Q: What does r2SCAN give for SnAgLa4O (space group Cmcm)?
A: The nearest-neighbour bond length d(La–O) is 2.46 angstrom, the nearest-neighbour bond length d(La–Ag) is 3.02 angstrom and the nearest-neighbour bond length d(La–Sn) is 3.21 angstrom.

Task: estimate the r2SCAN result for AlCuPtZr (space group F-43m).
Answer: nearest-neighbour bond length d(Cu–Al) 2.74 angstrom, nearest-neighbour bond length d(Pt–Al) 2.74 angstrom and nearest-neighbour bond length d(Zr–Pt) 2.74 angstrom

Q: What does r2SCAN give for GaScCa2Se5 (space group Cmc21)?
A: The nearest-neighbour bond length d(Ga–Se) is 2.33 angstrom, the nearest-neighbour bond length d(Sc–Se) is 2.63 angstrom and the nearest-neighbour bond length d(Ca–Se) is 2.96 angstrom.

Task: estimate the r2SCAN+rVV10 result for InBiBaBr6 (space group P-31c).
Answer: nearest-neighbour bond length d(Bi–Br) 2.87 angstrom, nearest-neighbour bond length d(Ba–Br) 3.22 angstrom and nearest-neighbour bond length d(In–Br) 3.23 angstrom

Q: What does r2SCAN+rVV10 give for La2GeSb (space group Cmcm)?
A: The nearest-neighbour spacing d(Ge–Ge) is 2.86 angstrom and the nearest-neighbour bond length d(La–Sb) is 3.12 angstrom.

Task: estimate the r2SCAN result for InCdAu4Y2 (space group P4/mmm).
Answer: nearest-neighbour bond length d(Au–Cd) 3.00 angstrom, nearest-neighbour bond length d(Y–Au) 3.00 angstrom and nearest-neighbour bond length d(Au–In) 3.01 angstrom

Task: estimate the r2SCAN result for Pd2MgLa3 (space group P4/mmm).
Answer: nearest-neighbour bond length d(La–Pd) 3.12 angstrom and nearest-neighbour bond length d(La–Mg) 3.51 angstrom

Task: estimate the r2SCAN result for Zn4Au3 (space group Immm).
Answer: nearest-neighbour bond length d(Au–Zn) 2.70 angstrom

Task: estimate the r2SCAN result for In3MgSc4 (space group Pmma).
Answer: nearest-neighbour bond length d(Sc–In) 3.10 angstrom and nearest-neighbour bond length d(Sc–Mg) 3.12 angstrom

Q: What does r2SCAN give for PbZr3O (space group Cmcm)?
A: The nearest-neighbour bond length d(Zr–O) is 2.31 angstrom and the nearest-neighbour bond length d(Zr–Pb) is 2.98 angstrom.

Task: estimate the r2SCAN+U result for Li4Ni5Co3O16 (space group Cm).
Answer: nearest-neighbour bond length d(Li–O) 1.74 angstrom, nearest-neighbour bond length d(Ni–O) 1.85 angstrom and nearest-neighbour bond length d(Co–O) 1.86 angstrom

Task: estimate the r2SCAN+rVV10 result for C4H7KO6 (space group Cc).
Answer: nearest-neighbour bond length d(H–O) 0.98 angstrom, nearest-neighbour bond length d(H–C) 1.09 angstrom, nearest-neighbour bond length d(C–O) 1.22 angstrom and nearest-neighbour bond length d(K–O) 2.65 angstrom

Q: What does r2SCAN+rVV10 give for CuCsTe3 (space group C2/c)?
A: The nearest-neighbour bond length d(Cu–Te) is 2.51 angstrom, the nearest-neighbour spacing d(Te–Te) is 2.85 angstrom and the nearest-neighbour bond length d(Cs–Cu) is 3.66 angstrom.

Q: What does r2SCAN give for MnNi3Pt12 (space group P4/mmm)?
A: The nearest-neighbour bond length d(Ni–Pt) is 2.71 angstrom, the nearest-neighbour spacing d(Pt–Pt) is 2.72 angstrom and the nearest-neighbour bond length d(Mn–Pt) is 2.74 angstrom.

Task: estimate the r2SCAN result for Na6OSe2 (space group P-3m1).
Answer: nearest-neighbour bond length d(Na–O) 2.25 angstrom and nearest-neighbour bond length d(Na–Se) 3.01 angstrom

Task: estimate the r2SCAN result for HgCs2B9Se9 (space group P-1).
Answer: nearest-neighbour spacing d(B–B) 1.76 angstrom, nearest-neighbour bond length d(B–Se) 1.93 angstrom, nearest-neighbour bond length d(Hg–Se) 2.57 angstrom and nearest-neighbour bond length d(Cs–Se) 3.63 angstrom